AlN (space group P63mc), ordered alloy formed by replacing 1 out of every 8 N atoms with P, wurtzite structure, neutral Al8N7P cell of symmetry P3m1, in tension along [0001], other stresses relaxed | DFT-r2SCAN | length of the most stretched Al–N bond at 0% tensile strain 1.953 Å | length of the most stretched Al–N bond at 1% tensile strain 1.967 Å | length of the most stretched Al–N bond at 2.5% tensile strain 1.989 Å | length of the most stretched Al–N bond at 5% tensile strain 2.036 Å | length of the most stretched Al–N bond at 7.5% tensile strain 2.100 Å | length of the most stretched Al–N bond at 10% tensile strain 2.197 Å